Simulation summary

Task: estimate the r2SCAN meta-GGA result for monoclinic Cs5HBr3F [Cm].
Answer: lattice parameter along the a axis 16.30 Å, unit-cell parameter b 4.775 Å, lattice parameter c 12.01 Å, theoretical density 3.744 g/cc, ⟨dNN⟩ 3.255 Å and β (conventional cell) 118.7 deg